Relaxed structures from a DFT study of interstitial O near the interface of SiO2 on Si(001) under 1.5% biaxial compression

They can include metastable forms and reference structures, such as a clean host or a free molecule. Learned potentials proposed many of the starting structures, and made any amorphous part.

A periodic cell (H6O70Si133), relaxed in r2SCAN:
209
Lattice="10.7253 0 0 0 10.7253 0 0.5164 0.1638 30.357" pbc="T T T"
O 8.161 2.687 0.248
O 2.758 8.084 0.155
Si 4.314 3.99 0.634
Si 1.625 6.993 0.626
Si 3.874 9.196 0.628
Si 1.233 1.274 0.713
Si 7.133 1.522 0.794
Si 7.291 7.248 0.788
Si 8.98 8.915 0.781
Si 9.269 3.731 0.875
Si 2.755 5.305 1.847
Si 2.78 0.063 1.972
Si 8.162 5.442 2.008
Si 0.076 8.072 2.008
Si 5.463 8.096 1.973
Si 5.563 2.7 2.084
Si 8.176 10.671 2.118
Si 10.744 2.574 2.209
Si 1.437 4.04 3.349
Si 4.116 6.659 3.273
Si 4.13 1.372 3.375
Si 6.836 4.106 3.425
Si 9.534 6.699 3.422
Si 1.414 9.45 3.359
Si 6.71 9.44 3.437
Si 9.457 1.247 3.559
Si 2.78 2.721 4.734
Si 2.776 8.042 4.652
Si 8.122 8.07 4.729
Si 5.421 0.055 4.81
Si 8.132 2.71 4.791
Si 0.13 5.364 4.779
Si 5.433 5.404 4.751
Si 0.123 10.693 4.859
Si 1.443 1.385 6.137
Si 9.493 4.034 6.14
Si 4.105 4.064 6.125
Si 1.459 6.746 6.107
Si 6.776 6.753 6.113
Si 4.072 9.384 6.094
Si 6.774 1.402 6.161
Si 9.447 9.378 6.161
Si 8.126 0.046 7.508
Si 5.441 2.745 7.513
Si 10.819 2.704 7.519
Si 2.778 5.414 7.501
Si 8.124 5.397 7.455
Si 5.43 8.092 7.489
Si 10.816 8.052 7.493
Si 2.762 10.741 7.474
Si 4.089 1.376 8.827
Si 9.461 6.714 8.837
Si 9.459 1.385 8.899
Si 1.433 4.062 8.862
Si 6.793 4.099 8.865
Si 4.102 6.764 8.89
Si 1.411 9.426 8.854
Si 6.756 9.448 8.863
Si 5.412 0.085 10.221
Si 2.779 2.712 10.212
Si 8.118 2.767 10.249
Si 5.461 5.432 10.248
Si 10.787 5.379 10.21
Si 8.115 8.074 10.172
Si 10.823 10.767 10.242
Si 2.739 8.111 10.253
Si 9.441 9.403 11.538
Si 1.447 1.396 11.607
Si 6.707 1.472 11.587
Si 4.117 4.057 11.579
Si 9.487 4.073 11.646
Si 1.374 6.724 11.574
Si 6.804 6.786 11.612
Si 4.07 9.499 11.608
Si 8.079 0.074 12.798
Si 2.736 5.369 12.897
Si 10.713 8.024 12.932
Si 5.448 8.175 12.921
Si 2.758 0.102 13.048
Si 10.854 2.722 12.99
Si 8.145 5.443 12.998
Si 5.407 2.795 13.066
Si 9.414 1.325 14.187
Si 4.076 6.769 14.162
Si 1.339 9.366 14.227
Si 6.773 9.589 14.256
Si 1.476 4.065 14.383
Si 6.816 4.153 14.409
Si 4.058 1.484 14.498
Si 9.417 6.768 14.456
Si 2.731 8.075 15.533
Si 8.22 2.715 15.618
Si 5.513 5.688 15.635
Si 10.656 10.612 15.563
Si 10.861 5.409 15.742
Si 8.028 8.251 15.681
Si 5.521 0.196 15.757
Si 2.943 2.989 15.943
O 0.99 0.908 16.292
Si 4.369 9.171 16.712
Si 6.131 7.578 16.83
Si 9.878 3.675 16.94
Si 1.735 6.569 17.011
Si 7.154 1.297 17.115
Si 4.122 4.621 17.058
Si 9.181 9.65 17.113
Si 0.737 2.02 17.446
O 2.251 2.617 17.443
O 8.187 0.13 17.643
O 2.921 5.605 17.59
H 3.854 9.46 18.076
H 9.326 4.055 18.252
O 1.061 7.26 18.314
O 6.757 2.222 18.407
O 4.931 4.108 18.372
O 9.7 8.839 18.443
O 10.961 1.215 18.76
Si 6.073 7.958 19.091
Si 6.221 3.557 19.163
Si 10.488 7.619 19.183
O 7.343 4.742 19.293
O 9.578 6.276 19.372
O 6.006 9.566 19.463
O 4.763 7.277 19.801
O 7.36 7.386 19.885
Si 8.125 5.971 20.03
Si 10.739 1.289 20.358
O 5.757 3.125 20.64
O 11.005 8.109 20.632
O 9.169 1.232 20.781
O 0.64 2.684 20.828
O 4.603 0.724 20.851
Si 5.618 10.191 20.919
O 0.738 10.721 21.026
O 3.207 2.89 21.283
Si 4.663 2.24 21.442
Si 4.628 7.434 21.413
O 8.192 5.698 21.622
Si 10.834 9.356 21.638
O 6.929 10.78 21.633
O 1.577 4.922 21.746
Si 1.739 3.301 21.826
O 3.108 7.123 21.833
O 4.985 8.975 21.794
Si 8.481 0.276 21.905
O 9.244 9.576 21.87
O 5.649 6.4 22.119
Si 7.014 5.802 22.737
Si 2.358 5.978 22.676
O 5.136 2.252 22.994
O 0.81 9.05 23.051
O 1.422 2.697 23.289
O 6.805 4.302 23.273
O 8.648 0.933 23.368
O 3.491 5.12 23.456
O 1.403 6.624 23.798
O 7.428 6.79 23.945
Si 5.977 3.158 24.039
H 1.732 3.133 24.09
Si 0.648 7.978 24.245
O 9.833 7.611 24.491
Si 7.999 1.007 24.838
O 6.959 2.232 24.909
Si 3.782 4.902 25.02
O 5.004 3.87 25.11
Si 8.496 7.011 25.13
O 7.22 10.354 25.19
O 2.459 4.175 25.611
O 1.258 8.588 25.59
O 4.078 6.314 25.725
O 8.739 5.568 25.832
O 9.193 1.279 25.886
O 5.396 8.595 26.08
O 7.935 8.05 26.242
H 2.822 10.468 26.243
Si 6.858 9.258 26.321
O 0.696 2.553 26.573
Si 4.47 7.466 26.79
Si 2.094 9.308 26.766
Si 9.94 2.096 27.048
Si 1.963 3.457 26.968
O 3.143 8.2 27.342
O 9.132 3.449 27.413
Si 8.863 5.044 27.353
O 3.123 2.516 27.565
O 5.245 4.097 27.777
O 6.887 9.979 27.772
O 1.076 9.795 27.923
O 5.364 1.4 28.034
O 1.671 4.622 28.038
O 10.083 5.893 28.016
O 5.276 6.75 28
O 7.514 5.348 28.169
O 10.099 1.098 28.307
Si 4.529 2.746 28.318
Si 5.947 5.369 28.501
Si 6.091 0.186 28.822
Si 0.6 5.424 28.935
Si 10.822 10.531 28.966
O 9.736 9.478 29.545
O 1.356 6.661 29.628
O 5 10.015 29.612
H 7.531 7.201 29.708
O 7.121 0.864 29.85
O 4.324 3.012 29.908
H 2.205 2.365 30.028
O 10.744 4.397 30.02
O 5.718 5.228 30.103
O 0.899 0.27 30.288

A periodic cell (H6O70Si133, charge -1, net moment 1 μB), relaxed in HSE06:
209
Lattice="10.7253 0 0 0 10.7253 0 0.5164 0.1638 30.357" pbc="T T T"
O 2.775 8.059 0.186
O 8.175 2.673 0.285
Si 1.246 1.261 0.743
Si 4.328 4.007 0.655
Si 1.635 6.975 0.654
Si 3.884 9.174 0.664
Si 7.138 1.518 0.822
Si 7.319 7.24 0.827
Si 9 8.923 0.806
Si 9.287 3.716 0.899
Si 2.773 5.301 1.886
Si 2.782 0.035 2.003
Si 8.187 5.428 2.04
Si 0.093 8.063 2.03
Si 5.482 8.08 2.004
Si 5.573 2.701 2.103
Si 8.181 10.664 2.147
Si 10.76 2.559 2.237
Si 4.139 6.645 3.308
Si 4.146 1.355 3.39
Si 1.458 4.021 3.377
Si 9.561 6.684 3.446
Si 1.431 9.425 3.395
Si 6.859 4.088 3.451
Si 6.728 9.421 3.466
Si 9.473 1.231 3.586
Si 2.8 8.024 4.687
Si 8.147 8.049 4.75
Si 5.438 0.039 4.832
Si 2.802 2.698 4.756
Si 8.151 2.692 4.819
Si 0.155 5.347 4.804
Si 5.457 5.384 4.776
Si 0.14 10.675 4.881
Si 4.132 4.038 6.144
Si 1.487 6.721 6.135
Si 6.807 6.726 6.132
Si 4.098 9.367 6.126
Si 1.467 1.361 6.157
Si 6.796 1.378 6.185
Si 9.519 4.014 6.163
Si 9.473 9.354 6.182
Si 5.465 2.72 7.533
Si 10.846 2.68 7.537
Si 2.809 5.386 7.521
Si 8.15 5.372 7.481
Si 10.842 8.03 7.513
Si 5.467 8.063 7.504
Si 2.782 10.723 7.503
Si 8.153 10.745 7.527
Si 4.114 1.359 8.851
Si 9.492 1.355 8.915
Si 1.465 4.032 8.879
Si 6.822 4.062 8.887
Si 4.146 6.729 8.903
Si 9.49 6.692 8.856
Si 1.436 9.397 8.88
Si 6.794 9.412 8.88
Si 2.808 2.694 10.245
Si 10.825 5.358 10.217
Si 8.154 8.048 10.203
Si 5.44 10.771 10.219
Si 8.147 2.723 10.266
Si 5.494 5.392 10.272
Si 2.791 8.082 10.254
Si 10.845 10.736 10.268
Si 1.486 1.355 11.626
Si 6.737 1.405 11.591
Si 4.15 4.03 11.623
Si 9.52 4.047 11.637
Si 1.438 6.694 11.566
Si 6.836 6.752 11.628
Si 9.475 9.377 11.584
Si 4.109 9.469 11.621
Si 2.785 5.374 12.937
Si 10.821 8.013 12.926
Si 5.48 8.144 12.934
Si 8.066 10.731 12.855
Si 10.881 2.692 12.975
Si 8.186 5.406 12.996
Si 5.43 2.7 13.065
Si 2.8 10.785 13.072
Si 9.431 1.305 14.165
Si 4.101 6.807 14.221
Si 1.431 9.321 14.294
Si 6.768 9.501 14.343
Si 1.518 4.017 14.364
Si 6.834 4.074 14.351
Si 9.521 6.743 14.391
Si 4.119 1.382 14.551
Si 5.565 5.618 15.543
Si 10.691 10.615 15.53
Si 8.236 2.683 15.604
Si 8.146 8.165 15.642
Si 10.915 5.38 15.698
Si 2.858 8.122 15.693
Si 2.965 2.933 15.929
Si 5.501 10.769 15.888
O 0.965 0.958 16.265
Si 9.869 3.704 16.913
Si 4.154 4.587 16.99
Si 1.764 6.535 17.001
Si 6.768 6.932 16.952
Si 7.161 1.267 17.103
Si 9.223 9.647 17.06
Si 4.248 9.271 17.185
Si 0.726 2.055 17.432
O 2.249 2.621 17.426
O 2.953 5.556 17.538
O 8.219 0.108 17.599
H 3.295 10.157 17.936
H 9.307 4.146 18.201
O 4.963 4.071 18.298
O 1.029 7.126 18.322
O 6.816 2.228 18.391
O 9.81 8.895 18.388
O 10.958 1.262 18.755
Si 5.798 8.067 18.821
Si 6.234 3.554 19.131
Si 10.477 7.627 19.147
O 7.311 4.757 19.332
O 9.432 6.403 19.33
O 5.917 9.652 19.399
O 4.592 7.337 19.707
O 7.093 7.47 19.762
Si 7.956 6.13 19.951
Si 10.719 1.301 20.346
O 5.718 3.112 20.59
O 11.016 8.115 20.594
O 9.151 1.232 20.771
O 4.56 0.739 20.885
O 0.606 2.686 20.858
Si 5.579 10.205 20.874
O 0.717 10.728 21.003
O 3.177 2.915 21.288
Si 4.567 7.469 21.316
Si 4.634 2.262 21.423
O 8.114 5.91 21.557
Si 10.817 9.356 21.592
O 6.903 10.77 21.597
O 4.938 8.992 21.74
Si 1.712 3.313 21.833
O 1.542 4.931 21.76
O 3.063 7.143 21.811
O 9.225 9.562 21.811
Si 8.453 0.254 21.864
O 5.57 6.444 22.072
Si 6.957 5.896 22.676
Si 2.33 6.004 22.66
O 5.123 2.319 22.973
O 0.768 9.063 23.023
O 6.805 4.37 23.174
O 8.627 0.874 23.347
O 1.408 2.714 23.302
O 3.454 5.149 23.456
O 1.376 6.648 23.788
Si 5.998 3.236 23.969
O 7.356 6.817 23.95
H 1.76 3.139 24.086
Si 0.605 7.994 24.213
O 9.79 7.62 24.448
Si 7.982 1.045 24.803
O 6.997 2.312 24.824
Si 3.791 4.931 25.003
O 5.059 3.957 25.069
Si 8.451 7.049 25.103
O 7.152 10.443 25.229
O 2.51 4.156 25.626
O 1.194 8.605 25.572
O 4.056 6.345 25.715
O 9.182 1.322 25.847
O 8.72 5.631 25.848
O 5.373 8.625 26.105
O 7.917 8.118 26.202
H 2.769 10.476 26.21
Si 6.828 9.307 26.325
O 0.697 2.564 26.567
Si 2.047 9.315 26.738
Si 4.442 7.485 26.784
Si 9.931 2.117 27.018
Si 1.961 3.465 26.97
O 3.105 8.216 27.314
O 9.134 3.479 27.385
Si 8.845 5.072 27.352
O 3.094 2.525 27.62
O 5.223 4.09 27.789
O 6.865 9.991 27.794
O 1.047 9.801 27.911
O 1.634 4.642 28.014
O 5.236 6.747 27.991
O 5.333 1.398 28.082
O 10.05 5.9 28.064
O 7.484 5.353 28.157
O 10.076 1.101 28.268
Si 4.509 2.752 28.352
Si 5.92 5.375 28.496
Si 6.081 0.19 28.857
Si 0.584 5.417 28.952
Si 10.808 10.554 28.954
O 9.742 9.505 29.574
O 1.361 6.63 29.665
O 5.012 10.009 29.66
H 7.563 7.173 29.751
O 7.115 0.873 29.875
O 4.324 3.033 29.939
O 10.751 4.375 30.033
H 2.268 2.374 30.108
O 5.705 5.243 30.1
O 0.904 0.316 30.253

A periodic cell (H6O70Si133), relaxed in HSE06:
209
Lattice="10.7253 0 0 0 10.7253 0 0.5164 0.1638 30.357" pbc="T T T"
O 2.766 8.072 0.19
O 8.163 2.685 0.281
Si 1.237 1.261 0.736
Si 4.321 3.999 0.651
Si 1.634 6.982 0.655
Si 3.878 9.185 0.662
Si 7.133 1.521 0.815
Si 7.303 7.244 0.82
Si 8.989 8.918 0.803
Si 9.275 3.721 0.905
Si 2.767 5.304 1.877
Si 2.775 0.046 1.999
Si 8.169 5.436 2.035
Si 0.081 8.066 2.026
Si 5.471 8.087 1.999
Si 5.563 2.698 2.099
Si 8.176 10.667 2.137
Si 10.748 2.559 2.233
Si 4.123 6.654 3.298
Si 4.13 1.367 3.388
Si 1.442 4.032 3.364
Si 6.837 4.1 3.443
Si 9.54 6.695 3.441
Si 1.413 9.439 3.383
Si 6.713 9.435 3.454
Si 9.457 1.238 3.58
Si 2.783 2.714 4.747
Si 2.779 8.035 4.669
Si 8.126 8.065 4.74
Si 5.422 0.052 4.82
Si 8.132 2.704 4.803
Si 0.136 5.357 4.79
Si 5.437 5.398 4.768
Si 0.123 10.685 4.875
Si 1.444 1.38 6.145
Si 9.496 4.029 6.145
Si 4.107 4.057 6.136
Si 1.462 6.738 6.117
Si 6.779 6.75 6.123
Si 4.074 9.381 6.101
Si 6.774 1.397 6.17
Si 9.447 9.371 6.173
Si 8.126 0.042 7.513
Si 5.443 2.74 7.518
Si 10.819 2.699 7.522
Si 2.78 5.408 7.507
Si 8.126 5.392 7.457
Si 10.817 8.045 7.497
Si 5.431 8.089 7.492
Si 2.763 10.736 7.477
Si 4.089 1.372 8.826
Si 9.46 6.708 8.837
Si 9.459 1.382 8.899
Si 1.432 4.057 8.862
Si 6.795 4.095 8.863
Si 4.103 6.761 8.89
Si 1.411 9.421 8.853
Si 6.755 9.445 8.863
Si 5.412 0.083 10.217
Si 2.779 2.707 10.206
Si 8.117 2.763 10.245
Si 5.463 5.429 10.241
Si 10.787 5.376 10.206
Si 2.738 8.107 10.249
Si 8.114 8.07 10.166
Si 10.823 10.762 10.235
Si 9.44 9.4 11.527
Si 1.447 1.391 11.596
Si 6.705 1.47 11.581
Si 4.118 4.055 11.565
Si 9.486 4.071 11.636
Si 1.371 6.722 11.566
Si 6.803 6.785 11.603
Si 4.067 9.497 11.599
Si 8.078 0.069 12.784
Si 2.737 5.366 12.878
Si 10.71 8.024 12.92
Si 5.444 8.174 12.906
Si 2.755 0.099 13.035
Si 10.853 2.718 12.973
Si 8.143 5.441 12.982
Si 5.404 2.795 13.053
Si 4.07 6.771 14.141
Si 9.414 1.325 14.168
Si 1.333 9.369 14.213
Si 6.768 9.585 14.237
Si 1.476 4.061 14.358
Si 6.811 4.155 14.39
Si 9.411 6.768 14.437
Si 4.054 1.483 14.479
Si 2.727 8.074 15.51
Si 10.647 10.613 15.547
Si 8.218 2.715 15.59
Si 5.505 5.692 15.609
Si 5.522 0.197 15.73
Si 10.864 5.409 15.705
Si 8.011 8.242 15.66
Si 2.934 2.986 15.921
O 0.97 0.895 16.3
Si 4.366 9.175 16.681
Si 6.111 7.582 16.81
Si 9.877 3.682 16.9
Si 4.118 4.619 17.029
Si 1.733 6.563 16.983
Si 7.153 1.296 17.085
Si 9.166 9.643 17.08
Si 0.726 2.029 17.43
O 2.241 2.616 17.415
O 8.179 0.125 17.608
O 2.918 5.6 17.558
H 3.857 9.46 18.047
H 9.32 4.085 18.202
O 4.947 4.117 18.332
O 1.049 7.246 18.281
O 6.753 2.224 18.371
O 9.696 8.825 18.397
O 10.947 1.264 18.763
Si 6.222 3.554 19.134
Si 6.053 7.951 19.081
Si 10.483 7.618 19.152
O 7.353 4.725 19.283
O 9.576 6.278 19.363
O 5.986 9.555 19.457
O 4.76 7.271 19.815
O 7.35 7.37 19.847
Si 8.122 5.966 20.012
Si 10.736 1.31 20.36
O 5.74 3.12 20.602
O 11.009 8.129 20.588
O 4.602 0.725 20.849
O 9.171 1.247 20.795
O 0.637 2.695 20.851
Si 5.613 10.191 20.911
O 0.736 10.732 21.001
O 3.203 2.891 21.284
Si 4.66 2.244 21.427
Si 4.633 7.441 21.425
O 8.189 5.707 21.604
Si 10.836 9.364 21.604
O 6.934 10.773 21.607
Si 1.743 3.305 21.84
O 1.581 4.924 21.769
O 3.118 7.12 21.845
O 4.979 8.985 21.794
O 9.249 9.578 21.839
Si 8.481 0.271 21.896
O 5.667 6.434 22.145
Si 7.035 5.82 22.738
Si 2.36 5.987 22.692
O 5.148 2.274 22.971
O 0.808 9.052 23.014
O 1.438 2.695 23.299
O 6.812 4.322 23.268
O 8.636 0.898 23.371
O 3.485 5.131 23.476
O 1.404 6.647 23.801
O 7.483 6.792 23.943
Si 5.983 3.173 24.022
H 1.744 3.128 24.1
Si 0.666 8.013 24.235
O 9.86 7.656 24.532
Si 7.991 1.01 24.837
O 6.963 2.241 24.882
Si 3.787 4.901 25.032
O 5.013 3.874 25.1
Si 8.523 7.036 25.145
O 7.199 10.376 25.221
O 1.311 8.659 25.544
O 2.474 4.166 25.629
O 4.085 6.309 25.738
O 9.187 1.3 25.875
O 8.776 5.603 25.859
O 5.392 8.591 26.099
O 7.931 8.072 26.241
Si 6.846 9.269 26.339
H 2.854 10.501 26.317
O 0.701 2.545 26.572
Si 4.465 7.462 26.802
Si 2.107 9.326 26.775
Si 9.942 2.099 27.041
Si 1.958 3.455 26.98
O 3.134 8.193 27.339
O 9.149 3.46 27.411
Si 8.869 5.053 27.371
O 3.11 2.522 27.599
O 5.239 4.087 27.792
O 6.865 9.981 27.794
O 1.057 9.775 27.919
O 1.639 4.619 28.037
O 5.264 6.74 28.011
O 5.342 1.396 28.075
O 10.065 5.894 28.079
O 7.502 5.341 28.16
O 10.095 1.086 28.288
Si 4.517 2.748 28.346
Si 5.941 5.362 28.508
Si 6.083 0.186 28.853
Si 0.596 5.413 28.967
Si 10.82 10.53 28.964
O 9.742 9.487 29.57
O 1.373 6.634 29.662
H 7.543 7.183 29.744
O 5.008 10.014 29.657
O 7.117 0.87 29.87
O 4.314 3.03 29.931
H 2.241 2.368 30.085
O 10.757 4.385 30.057
O 5.722 5.226 30.11
O 0.91 0.286 30.268
